Q: What does DFT-LDA give for the Sn_Cd defect in stannite Cu2CdGeTe4 (substituted fraction x = 1/5) (remark: doubtful: it includes the strain energy of another functional's geometry)?
A: The substitution energy is 0.7 eV.

Q: What does PET-OMAD-S (machine-learned potential) give for Y3PSbAs in C2/m?
A: The formation energy is -1.5 eV/atom.